Calculated properties

compound & case & theory & remark & initial-state average ICOHP of the back bonds to O left unbroken, for surface Hf that gains 1 added Cl neighbours [eV] & back-bond strength as mean ICOHP after modification, intact Hf–O bonds of surface Hf bonded to 1 added Cl [eV] \\
\hline
a rearranged form of bare monoclinic HfO2(001), after adsorbing 11.4 HCl per nm² & 1.05 nm² cell & r2SCAN+rVV10 & a rebuilt layer, which a real surface needn't reach; from a provisional projection & -5.24 & -4.79 \\